r2SCAN-L gives the (112̄0) surface of trigonal Na₂ThF₆ (P3̄1m) (11.3 Å film) an IP of 7.82 eV.
r²SCAN gives the (101̄0) surface of rhombohedral MnPtF₆ (R3̄) (6.0 Å film) (remark: not the ground state) an IP of 8.02 eV.